Calculated properties

formula  space group  case  method  remark  result
clean molybdenum (110) surface  -  reaction [C2H5O]* + Mo(CO)6 → [C2H5O]Mo(CO)5* + CO at a full inhibitor layer of ethanol (bound by EtOH → C2H5O* + ½ H2; 5.9 per nm²), 1.54 nm² supercell  rev-vdW-DF2//r2SCAN+rVV10  not checked against measurements; the separated products may be too high  overall energy change of reaction from isolated reactants to isolated products -0.51 eV
CsCl-type NiAl Σ3 (112)[1-10] symmetric tilt boundary with Sn replacing Ni  -  segregant areal density 1.24 nm^-2  PBEsol  not checked against measurements  E_seg at the most stable site vs. the same site type in bulk NiAl (negative if bound) -0.73 eV
a-HfO2 (6.7 OH/nm²)  -  reaction O-H* + Hf(NEtMe)4 → O-Hf(NEtMe)3* + HNEtMe (Hf(NEtMe)4 = tetrakis(ethylmethylamido)hafnium) at a full inhibitor layer of (dimethylamino)trimethylsilane (bound by SiMe3(NMe2) + H* → SiC3H9* + C2H7N; 2.5 per nm²), less one molecule per cell,, 1.19 nm² supercell, gas pressure 10 Pa  transition-state theory on HSE06-D3(BJ)//r2SCAN+rVV10  not checked against measurements; crowded by its periodic images; one patch of a glass that a learned potential made; the top may be a constrained point on the way into the layer; with estimated vibrations  Arrhenius Ea of the reaction from the adsorbed state at 250 °C 0.63 eV; log10 k_fwd (k_fwd in s⁻¹, adsorbed reactant) at 250 °C 2.0
otherwise clean Si0.5Ge0.5(001)-2×1, strained to the lattice of Si (−2.0%)  -  reaction SiH2Cl* → SiHCl* + H* (decomposition of an adsorbed fragment; the group's H moves to a surface Si atom that is two bonds from its site, and its Si atom bonds to a surface Ge atom that is two bonds from its site) at the two atoms of one dimer (Si-SiH2Cl and Si-Cl), 2.36 nm² cell  transition-state theory on r2SCAN+rVV10  this method missed its lab check on barriers; a state with two lone dangling bonds may have a lower, spin-polarized form; one random arrangement of the alloy; the saddle may be that of another motion  log10 of k in 1/s for the activated step at a temperature of 400 °C 7.0; log10 of k in 1/s for the activated step at a temperature of 600 °C 8.2; log10 of k in 1/s for the activated step at a temperature of 800 °C 9.0; log10 of k in 1/s for the activated step at a temperature of 1000 °C 9.6
gas-phase reaction [MgEt2]2 → 2 MgEt2  -  -  a collision-limit estimate on PBE0-D3(BJ)  not checked against measurements  log₁₀ of the upper-bound high-pressure-limit rate coefficient in s⁻¹ at 200 °C 6.1; log₁₀ of the upper-bound high-pressure-limit rate coefficient in s⁻¹ at 300 °C 8.4; log₁₀ of the upper-bound high-pressure-limit rate coefficient in s⁻¹ at 400 °C 10.0
Al6Re  Cmcm, orthorhombic  -  PBEsol + Boltzmann transport  the same calculation in r2SCAN missed its lab check  phonon-limited electron mean free path at 295 K along the a axis, calculated as ρλ divided by the phonon-limited resistivity 6.59 nm; electron mean free path in the b direction at 295 K, as the ρλ product over the electron-phonon resistivity 6.87 nm; c-axis electron mean free path at 295 K, ρλ/ρph 5.48 nm; current-weighted average electronic mean free path in the a direction at 295 K 7.32 nm; λe along b (current-weighted, T = 295 K) 7.82 nm; current-weighted electron mean free path along the c axis at 295 K 6.43 nm
bixbyite In2O3  Ia-3  interstitial Si, with the pure elements as reservoirs  rev-vdW-DF2 with HSE06 band edges  a lower state may be missing; an unsure finite-size correction; not checked against measurements  energy of defect formation with the Fermi level at the gap centre -4.10 eV; most stable charge state with the Fermi level at midgap 4 e
TiO2 (anatase, 16 f.u.) with Ga on 1 of the Ti sites and 1 H in interstitial positions  -  most favorable arrangement found, P1 symmetry, no external stress, a ≤ b in the ideal anatase frame  PBEsol  not checked against measurements  a-axis length 3.769 Å; b lattice parameter 3.776 Å; unit-cell edge length c 9.580 Å; volume per f.u. 34.08 Å^3; maximum deviation of the cell angles from 90° 0.1 degrees
CH adsorbed on Ni/Si-terminated NiSi(111) precovered with 7.8 Si per nm²  -  1.16 nm² cell  optB88-vdW//rev-vdW-DF2  the same calculation in rev-vdW-DF2 missed its lab check on clean surfaces; the surface itself rearranges  energy of formation from CH4(g) and H2(g) 0.66 eV; shift in adsorption energy vs. the clean surface (positive if weaker) -0.30 eV
polar orthorhombic (Pca21) HfO2 with Sc on 6.25% of the cation sites and Nb on 6.25% of the cation sites  -  stress-free, one quasi-random Hf28Sc2Nb2O64 cell, single domain, axis 1 the long one and 3 along the polarization as counted from fluorite  PBEsol  not checked against measurements  piezoelectric charge coefficient (d33) -1.9 pm/V; piezoelectric charge coefficient (d31) -3.2 pm/V; piezoelectric charge coefficient (d32) -1.9 pm/V; piezoelectric charge coefficient (d15) -3.1 pm/V; piezoelectric charge coefficient (d24) 8.0 pm/V; d33,f of a substrate-clamped film along the c axis -3.47 pm/V
interstitial O in amorphous Ga-Zn oxide (Ga:Zn = 5:1)  -  at a site where it rests at charge 0 as a peroxide ion, with O bonded to Ga at 1.90 Å, Ga at 2.23 Å, Zn at 2.36 Å, and O bonded to Ga at 1.96 Å, Ga at 2.08 Å  HSE06  a learned potential made the glass; not checked against measurements, and a related check on crystals missed; the RPA puts such levels lower in energy; one site in one model  (0/2-) thermodynamic transition level below the conduction band edge 1.82 eV
face-centered cubic lanthanum metal  -  relaxed using the r2SCAN functional  r2SCAN + SOC  the structure isn't fully relaxed; the lattice has imaginary phonons at 295 K in one or more functionals  resistivity–mean free path product, constant-λ approximation 8.14 ×10⁻¹⁶ Ω m²
amorphous HfSiO4  -  reaction Hf-O + H2O → Hf-OH + H-O of one molecule with one Hf-O bond, at one 2.01 Å bond picked for a low transition state, with the attacked Hf bonded to 6 O, and the leaving O to 1 Si and 1 Hf at an angle of 103° to the bond, in the product  r2SCAN+rVV10  a learned potential made the glass; other bonds change too; the attacked bond doesn't fully break  r(Hf_attacked–O_leaving) 2.34 Å; Hf–O distance (attacked atom to the molecule's O) 2.19 Å; distance between the O of the molecule and the transferred H 3.07 Å; O···H distance (leaving atom to transferred atom) 0.97 Å
Cl-substituted a-Al2O3 (initially bare, 2.7 O nm⁻² replaced, 2 Cl for each)  -  reaction O(surface) + Cl2(g) → 2 Cl(surface) + 1/2 O2(g), 1.11 nm² surface cell  RPBE//r2SCAN+rVV10  not checked against measurements; a rebuilt layer, which a real surface needn't reach; one patch of a glass that a learned potential made  ΔEr averaged over coverage from 0 to this value -0.50 eV
AlH3Br* + TiBr3* → TiHBr3* + AlH2Br* step on the (110) surface of Al3Ti with Al termination  -  -  harmonic transition-state theory on optB88-vdW//rev-vdW-DF2  the same calculation in rev-vdW-DF2 missed its lab check on barriers; the program warned about an electronic state; no saddle was found on the path  log10 of the forward rate constant in site⁻¹ s⁻¹ at 200 °C and unit coverages 10.9; log10 of the forward rate constant in site⁻¹ s⁻¹ at 300 °C and unit coverages 11.4; log10 of the forward rate constant in site⁻¹ s⁻¹ at 400 °C and unit coverages 11.7
interstitial molecular O2 in amorphous In-Ga-Zn-O with In:Ga:Zn of 4:1:1  -  void-adjacent site, q = 0 geometry: triplet O2, no metal bond on one O, d(O–In) = 2.59 Å for the other, EF = E_CBM, referenced to gas-phase O2  r2SCAN  a learned potential made the glass; not checked against measurements, and a related check on crystals missed; without dispersion; one site in one model  E_f (q = 0) 0.48 eV; E_f (q = -1) -0.01 eV; E_f (q = -2) -0.04 eV
m-phase Hf0.5Zr0.5O2 (P21/c) with a titanium content of 12.5% of all cations  -  0 GPa, Hf14Zr14Ti4O64 quasirandom supercell, single configuration  LDA  not checked against measurements  energy above the polar orthorhombic phase (Pca2_1) -51.2 meV per formula unit
amorphous indium zinc oxide with an atomic In:Zn ratio of 1:3  -  O atom (of a hydroxyl; neighbours Zn at 1.98 Å (which has 4 O), In at 2.28 Å (5 O); H at 0.987 Å; 0.99 Å from the defect) at interstitial H (charge +1; as a hydroxyl; nearest metals Zn at 2.3 Å, In at 2.7 Å, Zn at 2.7 Å, Zn at 2.8 Å and In at 2.8 Å)  r2SCAN with half a core hole  such values missed their lab check; a learned potential made the glass  E_onset(with defect) − E_onset(without defect) for the same atom's O K-edge absorption 1.74 eV; O K-edge absorption centroid shift relative to the same atom without the defect 1.22 eV
splitting of a free IrI2 molecule into neutral IrI and I fragments  -  -  r2SCAN-D4//ωB97X-D3(BJ)  not checked against measurements; includes a large, rough spin-orbit shift  BDE at 0 K 3.04 eV
Hf_Mo with adjacent adsorbed H in monolayer 2H-MoS2 without substrate  -  -  r2SCAN+rVV10  the same atoms are lower as another defect; such values missed their lab check  (+/0) thermodynamic transition level above the valence band edge -0.20 eV; (+/0) thermodynamic transition level below the conduction band edge 1.96 eV; Fermi-level position of the +1/0 charge-state transition, with the vacuum level as zero -6.36 eV; (0/-) thermodynamic transition level above the valence band edge 0.72 eV; (0/-) thermodynamic transition level below the conduction band edge 1.05 eV; Fermi-level position of the 0/-1 charge-state transition, with the vacuum level as zero -5.44 eV
clean (110) surface of RuAl  -  surface Ru atom (bonded to H, 6 Al and 4 Ru, and to C of the adsorbate; 0.1 Å above the adsorbate-free surface's top heavy atom) beside intact adsorbed HCHO, areal coverage of 1.00 per square nanometer  r2SCAN on r2SCAN+rVV10 geometries  -  Bader charge on Ru in the ground state -1.50 e; QTAIM charge of Ru in the presence of the core hole, including the hole's charge -1.41 e
H transfer from NH3* to hfac* to form Hhfac* and NH2* on the Ru(0001) surface  -  Hhfac: hexafluoroacetylacetone (enol), hfac: hexafluoroacetylacetonate  harmonic transition-state theory on r2SCAN+rVV10//rev-vdW-DF2  the same calculation in rev-vdW-DF2 missed its lab check on barriers; a lower minimum lies just before the saddle  log10 of the forward rate constant in site⁻¹ s⁻¹ at 200 °C and unit coverages 3.2; log10 of the forward rate constant in site⁻¹ s⁻¹ at 300 °C and unit coverages 4.7; log10 of the forward rate constant in site⁻¹ s⁻¹ at 400 °C and unit coverages 5.8
InAs (indium monoarsenide)  F-43m, cubic  tensile axis ∥ [110], all other σij = 0  RPBE  -  true stress σ at a tensile strain of 28.2% 7.87 GPa; true stress σ at a tensile strain of 28.7% 7.84 GPa; true stress σ at a tensile strain of 29.4% 7.69 GPa; true stress σ at a tensile strain of 30% 7.57 GPa
amorphous In-Ga-Zn oxide (In:Ga:Zn = 1:3:6)  -  O atom (neighbours Ga at 1.84 Å (which has 4 O), Ga at 1.90 Å (4 O), Zn at 2.12 Å (4 O)), defect-free, quenched sample 2, 1 eV broadening, energy scale calibrated to ZnO's measured peak  r2SCAN with half a core hole  not checked against measurements; a learned potential made the glass  absolute height of the 1st of 2 peaks in the oxygen K-edge absorption spectrum 1.42 Mb; oxygen K-edge photoabsorption cross section at peak 2 of 2 0.58 Mb
rhombohedral YOF  R-3m  interstitial N  r2SCAN  the spin is unsure; a lower state may be missing  unpaired electron number in the q = +3 state 0.0; unpaired electron number in the q = +2 state 1; unpaired electron number in the q = +1 state 0.0; unpaired electron number in the q = -1 state 0.0; N local moment for q = +2 (PAW sphere) 0.42 μB
amorphous Si3N4 with 4.3 NH2 and 4.3 NH per nm²  -  full inhibitor layer of benzotriazole (bound by benzotriazole + NH2* → C6H4N3* + NH3), 1.16 nm² cell, 3.4 molecules per nm²  HSE06-D3(BJ)//r2SCAN+rVV10  r2SCAN+rVV10 missed its lab check on layers' densities and losses; one patch of a glass that a learned potential made; the slab has a lower form  mean per-molecule reaction energy (ΔE) -0.34 eV; ΔE for re-adding the most weakly bound molecule to the layer -0.10 eV
perovskite-type SrTiO3/LaAlO3 superlattice with (110) interfaces  -  1 and 1 cation planes in turn, stress-free, space group Pmma, pseudocubic axes a ≤ b  PBEsol on r2SCAN+rVV10 geometries  this method missed its lab check  optical relative permittivity parallel to a 5.27; b-axis optical permittivity 5.27; ε∞ (E ∥ c) 5.36
adsorbate-free Ir(111)  -  O atom (in O3Ru; bonded to Ru, and to Ir of the surface; one of 2 alike) of reacted RuO4 (split into O3Ru (on Ir) and O (on Ir)), areal coverage of 0.98 per square nanometer  r2SCAN ΔSCF on r2SCAN+rVV10 geometries  not checked against measurements; other products may be lower  BE(O 1s) + Φ(adsorbate-free surface) − BE(O 1s, O bonded to Ru in RuO4 gas) -4.11 eV; initial-state part of BE(O 1s) + Φ(adsorbate-free surface) − BE(1s of Ru-bonded O in RuO4 gas) -0.69 eV; final-state contribution to the O 1s core-level shift relative to O bonded to Ru in gas-phase RuO4, with the work function of the adsorbate-free surface added -3.42 eV
the first intermediate in the aqueous cleavage of the Y-O bond of Y(OH)F(H2O)-OY(OH)2(H2O) (a cluster model of Y2O3) by HF  -  3 further explicit waters, etchant at 1 mol/L, a path on which the metal first binds the new group; at this point: with the bond whole and a new group other than water on the metal  ωB97M-V/SMD//B3LYP-D4  -  Wiberg bond index of the Y–O bond to the leaving group 0.48; IAO-derived charge of the yttrium center 1.50 e; leaving-oxygen IAO charge -0.84 e
Ta  Im-3m  Sb on Ta's site  LAK + defect scattering theory  -  specific residual resistivity (dilute limit) 7.67 μΩ cm per at.%
bare Si(001)-2×1 surface  -  reaction Ge2H6(g) → GeH3* + GeH3* (dissociative adsorption; the two halves go to facing atoms of two dimer rows) at whichever two nearby dimer atoms give the lowest path (bare Si and bare Si), 2.36 nm² surface cell  rev-vdW-DF2//r2SCAN+rVV10  not checked against measurements; a state with two lone dangling bonds may have a lower, spin-polarized form  reaction energy from separated reactants to product -1.83 eV
wurtzite AlN with Ca on 25% of the cation sites and Ta on 12.5% of the cation sites  -  stress-free, one quasi-random Al30Ca12Ta6N48 cell, single domain  PBEsol  not checked against measurements  33 component of the piezoelectric stress tensor e 2.25 C/m²; 31 component of the piezoelectric stress tensor e -0.42 C/m²; 15 component of the piezoelectric stress tensor e -0.30 C/m²; piezoelectric modulus e31,f of a laterally clamped film -2.02 C/m²